First-principles data

ScPdCoIn [F-43m] / HSE06 (remark: without LO-TO splitting) / maximum zone-center phonon frequency (no LO-TO splitting) 233 cm⁻¹
HfCuP [P-6m2] / WC / atomic volume 14.5 Å³/atom
TaLiNa2S4 [P-42m] / PET-OMat-S+D3(BJ) (machine-learned potential) / atomic volume 34.0 Å³/atom
GaNi2Ag [P4/mmm], in the PdNi2Ga lattice / HISS (remark: doubtful: it relaxed to a cell whose proportions differ from the given one's by over 8%) / calculated E_gap 0.00 eV
AlZnAsSe [R3m] / mBJ / electron effective mass 0.18 m_e
Pb3SiGe4 [Amm2] / AM05 / atomic volume 29.2 Å³/atom
NbZr2Sb [Ama2] / PBEsol / K_0 132 GPa
GaCd2CuSe4 [I-42m], in the CuHg2GaSe4 lattice / MVS / calculated E_gap 1.20 eV
AgPtBa2N [P4/mmm] / SevenNet-0 (machine-learned potential) / K_0 76 GPa
Ga4P3N [P63mc] / PET-MAD-S 1.6 (machine-learned potential) / mean phonon thermal conductivity κ_ph at a temperature of 300 K 60.25 W/m·K / basal-plane (⊥ c) lattice thermal conductivity at room temperature 57.15 W/m·K / κ_ph ∥ c at room temperature 66.46 W/m·K / average κ_L at room temperature (isotopically pure) 62.95 W/m·K
SbGa2Al2N5 [R3m] / HSE06 / atomic volume 11.9 Å³/atom
RhYC2 [Amm2], ε_[010] = +1%, uniaxial / r²SCAN+D3(BJ)-ATM+SOC / density of states N(E) averaged over approximately E_F ± 0.2 eV 0.182 states/eV per atom / energy difference ΔE with respect to the unstrained lattice 0.894 meV/atom / uniaxial stress (tension positive) 2.166 GPa